We ran r2SCAN+rVV10 on the band of the bend of CH bonded to two C (mixed with the bend of CH bonded to two C and Cu; the 7th highest in wavenumber of 8 such; one mode per cell) at the reacting site after the step aniline → NHPh* + H* (aniline dissociates at a bond to H) on adsorbate-free Cu(111) (0.9 nm² cell) (remark: such values missed their lab check in r2SCAN+rVV10; the product may have lower forms) and found that its band position (harmonic approximation) is 819 cm-1 and its ω_harm (D in place of H) is 626 cm-1.
We ran LC-ωPBE-D3(BJ)/SMD//B3LYP-D4 on the rupture of the Si–Br bond on acid (H3O⁺) hydrolysis of SiH3-Br in water (3 further explicit waters, etchant at 1 mol/L, associative path) (remark: this method missed its lab check; the change with temperature is unreliable; rough, as its top isn't a saddle; probably too high, as the hydronium must stay beside the bond) and found that its decadic logarithm of the Eyring–Polanyi rate per bond in s⁻¹ at 80 °C with etchant at 1 mol dm⁻³ is 3.1 and its decadic logarithm of the Eyring–Polanyi rate per bond in s⁻¹ at 160 °C with etchant at 1 mol dm⁻³ is 3.2.
We ran HSE06 on r2SCAN+rVV10 geometries on a free-standing (100) film of 6 cation layers cut from polar orthorhombic (Pca21) Hf0.5Zr0.5O2 (polar axis c, Hf and Zr in alternate planes, with 1 HF taken up on each face per 26 Å² cell) (remark: not checked against measurements; sensitive to the arrangement of H) and found that its vacuum level step across the film (positive-polarization side minus negative-polarization side) is -0.22 eV and its ionization potential change ΔI compared with the bare slab (bulk valence band top to vacuum level, both faces averaged) is 0.16 eV.
When Nb2Cl10 sublimation (molecular crystal, space group C2/m, 3 formula units per primitive cell) is calculated with r2SCAN-D4//rev-vdW-DF2 (remark: the same calculation in rev-vdW-DF2 missed its lab check on differences between like compounds), the magnitude of the static lattice energy (vibrations neglected) is 97.2 kJ mol⁻¹, the solid-to-gas enthalpy change at 298 K is 92.1 kJ mol⁻¹ and the static sublimation energy (D4 dispersion term only) is 63.7 kJ mol⁻¹.
We ran DFT-r2SCAN on an O atom (bonded to 2 In, 1 Ga and 1 Zn; 3.43 Å from the defect) at an O vacancy holding one H (charge +1; as H on metal; the missing O was bonded to 1 In, 1 Ga and 1 Zn; nearest metals Zn at 2.0 Å, Ga at 2.0 Å, In at 2.5 Å, Ga at 2.7 Å and Ga at 3.1 Å) in amorphous InGaZnO4 (remark: not checked against measurements; a learned potential made the glass; without the cell's charged background, about 0.2 eV higher per unit of positive charge; with the core hole its sign may differ) and found that its initial-state O 1s binding energy relative to the average for oxygen in the defect-free film is 0.11 eV and its defect-induced initial-state shift in the O 1s binding energy of the same atom is 0.06 eV.
When a native silicon interstitial in beta-Si3N4 (charge -1, spin 1/2, about Cs symmetry, nucleus: Si with 1 N at 2.08 Å and 1 Si at 2.28 Å, part of the defect and with the most spin) is calculated with PBEsol on HSE06 geometries, the local spin population from Voronoi analysis is 0.606 electrons.
When bis(ethylcyclopentadienyl)ruthenium adsorbed on a full inhibitor layer of acetylacetone (enol) (bound by Hacac + OH* → C5H7O2* + H2O; 3.0 per nm²), less one molecule per cell, on hydroxylated monoclinic ZrO2(-111) facet bearing 4.5 bridging OH groups per square nanometer (1.33 nm² cell) is calculated with transition-state theory on ωB97M-V//r2SCAN+rVV10 (remark: not checked against measurements; the reference layer relaxed to a lower form; with estimated vibrations), the Arrhenius activation energy of molecular desorption at 250 °C is 0.94 eV, the base-10 logarithm of the rate constant for desorption of the intact molecule in s⁻¹ at 150 °C is 7.1, the base-10 logarithm of the rate constant for desorption of the intact molecule in s⁻¹ at 250 °C is 9.2 and the base-10 logarithm of the rate constant for desorption of the intact molecule in s⁻¹ at 350 °C is 10.6.
When the reaction O-H* + RuO4 → O-RuO3(OH)* on hydroxylated wurtzite ZnO(0001) (5.6 bridging OH/nm²) (1.08 nm² cell) is calculated with r2SCAN+rVV10 (remark: this method missed its lab check on barriers; a higher saddle may lie on the way; the path was followed in a higher electronic state; the polar slab has an unscreened field), the energy of the transition state with respect to the separated reactants is -0.94 eV.
We ran TASK on r2SCAN geometries on ZnO (P63mc) with B on 2.78% of the Zn sites (1.2×10²¹ cm⁻³) (periodic array of neutral dopants, at the undoped r2SCAN lattice, no spin-orbit coupling) (remark: not checked against measurements) and found that its n/ND is 1.
When CaAuCd (#62) (r2SCAN structure, axes b < a < c) is calculated with r2SCAN + SOC + Boltzmann transport with a constant mean free path (remark: the same calculation in r2SCAN missed its lab check), the single-band carrier concentration at 295 K from the absolute value of the mean RH is 5.08 ×10²² cm⁻³ and the Hall mobility per nanometre of carrier mean free path (T = 295 K) is 0.672 cm²/Vs.
When the reaction SiCl4(g) → SiCl3* + Cl* (dissociative adsorption) at two bonded surface atoms (bare Si and bare Si) on otherwise H-covered Si(110) (1.25 nm² cell) is calculated with rev-vdW-DF2//r2SCAN+rVV10 (remark: not checked against measurements), the precursor-state adsorption energy before reaction (negative = bound) is -0.36 eV and the reaction energy relative to the separated reactants is -2.12 eV.
When AlN (wurtzite), Ca content 8.33% and Zr content 8.33% of cation sites (stress-free, one quasi-random Al40Ca4Zr4N48 cell) is calculated with DFT-HSE06, the longitudinal sound velocity v33^D is 9.49 km/s.
We ran a collision-limit estimate on ωB97M(2)//PBE0-D3(BJ) with Lindemann falloff on the gas-phase reaction Al(C2H5)2F → Al(C2H5)F + C2H5 (remark: not checked against measurements) and found that its common logarithm of an upper bound to k in s⁻¹ at 300 °C, N2 bath gas at 100 Pa is -10.0.
We ran r2SCAN on r2SCAN+rVV10 geometries on a C atom (bonded to 3 H and C; one of 2 alike) of gaseous (diethylamino)silane (SiH3(NEt2)) (isolated molecule) and found that its ground-state q_Bader(C) is 0.07 e and its Q_Bader of C (final state, incl. core-hole charge) is -1.09 e.
When CaPd2Ge2 (#139) (r2SCAN structure) is calculated with r2SCAN + SOC + Boltzmann transport with a constant relaxation time (remark: the same calculation in r2SCAN missed its lab check on Hall coefficients for a constant mean free path), the normal Hall coefficient at 295 K (low field along a, negative for n-type conduction) is 1.69 ×10⁻¹⁰ m³/C, the low-field ordinary Hall coefficient RH at 295 K for B ∥ c is 0.149 ×10⁻¹⁰ m³/C and the ordinary ⟨RH⟩ (295 K, B → 0, orientation average) is 1.18 ×10⁻¹⁰ m³/C.
We ran RPBE//rev-vdW-DF2 on PF2 on Si-terminated Mo3Si(110) (remark: the same calculation in rev-vdW-DF2 missed its lab check) and found that its formation energy w.r.t. HF(g) + PH3(g) + H2(g) is -1.07 eV.
We ran r2SCAN + T-matrix and Boltzmann transport on phosphorus on a lattice site in diamond-cubic Ge (charge +1, no free-carrier scattering, 1e20 defects/cm³) (remark: this method missed its lab check on dopants that give free carriers) and found that its kL (T = 300 K, boundary scattering length 20 nm) is 7.89 W/(m K), its kL (T = 300 K, boundary scattering length 100 nm) is 17.0 W/(m K) and its kL (T = 300 K, boundary scattering length 1000 nm) is 31.6 W/(m K).
When an adatom of Ni on free-standing monolayer GaSe is calculated with r2SCAN+rVV10 (remark: the same atoms are lower as another defect; not checked against measurements), the binding energy of the free neutral atom to the sheet (positive if bound) is 2.38 eV.
When B2 MgTl (#221) (r2SCAN structure) is calculated with DFT-HSE06, the average Fermi velocity is 16.4 ×10⁵ m/s.
When the 1:1 reaction of aqueous [WO3(O2)]²⁻ with dissolved H2O2 yielding [WO(O2)2(OH)2]²⁻ (ligand, in any protonation state: peroxide) is calculated with LC-ωPBE-D3(BJ)/SMD//B3LYP-D4 with no outer waters (remark: not checked against measurements, and ωB97M-V/SMD's mean absolute error on binding constants is 8.1 log units), the log10 equilibrium constant (25 °C) is 2.2.
We ran DFT (LDA) on polar orthorhombic (Pca21) Hf0.5Zr0.5O2 with La on 12.5% of the cation sites, Si on 6.25% of the cation sites and compensating vacancies on 3.12% of the O sites (stress-free, one quasi-random Hf13Zr13La4Si2O62 cell, single domain, axis 1 the long one and 3 along the polarization as counted from fluorite) (remark: not checked against measurements; functionals disagree widely) and found that its piezoelectric tensor component e33 is 0.89 C m⁻².
We ran PBEsol + Landauer transport on the Σ27 (115)[1-10] symmetric tilt grain boundary in bcc Mo (remark: the same calculation in r2SCAN missed its lab check) and found that its specific resistance (resistance × area) is 0.783 fΩ m², its mean probability of electron backscattering at the interface is 49.9 % and its Landauer conductance per unit area is 0.6374 ×10¹⁵ S/m².
We ran DFT-r2SCAN on Ta-site Ir in amorphous TaB2 (mean over sites) (remark: not checked against measurements; a learned potential made the glass) and found that its ΔE_sub, reference: bulk Ir, bulk Ta is 1.62 eV.
When the aqueous cleavage of the Si-N bond of Si(OH)3-NH2 (a cluster model of silicon nitride) by H3PO4 (1 further explicit water, etchant at 1 mol/L, associative path) is calculated with ωB97M-V/SMD//B3LYP-D4 (remark: this method missed its lab check), the G(reactant complex) − G(separated reactants) at 25 °C is -13.6 kJ mol⁻¹, the Gibbs free energy change at 25 °C from the separated reactants to transition state 1 (Si-O bond-forming step) is -5.5 kJ mol⁻¹, the relative Gibbs energy of the intermediate adduct (25 °C, separated reactants taken as zero) is -40.7 kJ mol⁻¹, the ΔG_TS2 (Si-N breaking + H transfer, T = 25 °C, relative to the free reactants) is -14.9 kJ mol⁻¹ and the G(product complex) − G(separated reactants) at 25 °C is -78.4 kJ mol⁻¹.